First-principles data

DFT-HSE06 gives B1 Cu1 S1 Se1 (space group Pna21) a calculated least direct gap of 3.04 eV and a calculated band gap with spin-orbit coupling of 2.76 eV. DFT-HSE06 predicts that Cl13 K1 Nb3 Y1 (space group P3) has a calculated least direct gap of 1.84 eV. DFT-HSE06 gives Cr1 O3 V1 (space group R-3) a calculated least direct gap of 2.77 eV, a density of 5.09 g/cm³ and an energy above competing phases of 5 meV/atom. DFT-HSE06 gives Ba2GaHfO5F (space group I4mm) a calculated least direct gap of 5.50 eV and a calculated band gap with spin-orbit coupling of 5.51 eV. DFT-HSE06 predicts that Al1 Ba1 O4 Sm1 (space group P212121) (remark: 4f levels left out) has a calculated least direct gap of 5.83 eV. DFT-HSE06 predicts that Ca5 Cd3 O8 (space group R-3m) has a calculated least direct gap of 4.24 eV. r2SCAN+rVV10 gives Sb1 Se1 Te1 (space group C2/m) a calculated least direct gap of 0.30 eV. HSEsol gives Ca2 O1 Se1 (space group Pmmm) a calculated least direct gap of 2.81 eV, a calculated band gap with spin-orbit coupling of 2.77 eV, a density of 3.64 g/cm³ and an energy above competing phases of 59 meV/atom. r2SCAN+U+rVV10 predicts that Co4(TeO6)(TeO3)2 (space group P-1) has a calculated least direct gap of 0.94 eV. DFT-HSE06 predicts that SrZrN2 (space group P63/mmc) has a calculated least direct gap of 1.88 eV and a calculated band gap with spin-orbit coupling of 1.42 eV. r2SCANh predicts that Na5InTe3 (space group P21/c) has a calculated least direct gap of 2.62 eV, a calculated band gap with spin-orbit coupling of 2.51 eV, a density of 3.56 g/cm³ and an energy above competing phases of 84 meV/atom. DFT-HSE06 gives Cl2 F4 Rb2 Te1 (space group P-1) a calculated least direct gap of 5.24 eV and a calculated band gap with spin-orbit coupling of 5.07 eV. r2SCAN+rVV10 predicts that LaCdPSe (space group P3m1) has a calculated least direct gap of 2.23 eV. DFT-HSE06 predicts that Ga2 N8 Si1 Sn2 Zn3 (space group Pc) has a calculated least direct gap of 2.43 eV and a calculated band gap with spin-orbit coupling of 2.43 eV. DFT-HSE06 gives Cu3Sc2GaO6 (space group P63/mcm) a calculated least direct gap of 3.47 eV. DFT-r2SCAN predicts that O6 Rh1 Ti1 V1 (space group P21) has a calculated least direct gap of 0.76 eV. DFT-HSE06 predicts that Sn3Ge(PO4)4 (space group P21) has a calculated least direct gap of 4.93 eV and a calculated band gap with spin-orbit coupling of 4.82 eV. DFT-HSE06 gives Al1 F8 Ga2 Rb1 (space group Cmme) a calculated least direct gap of 5.45 eV and a calculated band gap with spin-orbit coupling of 5.38 eV. DFT-HSE06 predicts that Be1 Cu2 Ge1 S4 (space group I-4) has a calculated least direct gap of 2.33 eV. DFT-HSE06 gives In1 N6 Re3 (space group R32) a calculated least direct gap of 1.14 eV and a calculated band gap with spin-orbit coupling of 1.09 eV. Measurements on O1 Sr1 (Fm-3m) find a band gap of 6.0 eV. Measurements on O1 Sr1 (NaCl type, Fm-3m) find a smallest direct gap of 5.79 eV (single crystal, 2 K, direct gap at X point). Measurements on O1 Sr1 (cubic, Fm-3m) find a density of 5.1 g/cm³ (298 K). DFT-HSE06 predicts that O1 Sr1 (space group P63/mmc) has a calculated least direct gap of 4.88 eV, a calculated band gap with spin-orbit coupling of 4.76 eV, a density of 5.02 g/cm³ and an energy above competing phases of 33 meV/atom. r2SCAN+U+rVV10 gives B1 Fe1 N1 O6 Tl1 (space group R3) a calculated least direct gap of 2.47 eV. DFT-HSE06 gives As1 Mg2 P3 Si2 (space group C2) a calculated least direct gap of 1.93 eV, a calculated band gap with spin-orbit coupling of 1.91 eV, a density of 2.64 g/cm³ and an energy above competing phases of 3 meV/atom. r2SCANh predicts that Co3 Cu2 Ge2 Hf3 Sb3 Sc2 (space group R3m) has a calculated least direct gap of 1.57 eV and a density of 8.96 g/cm³.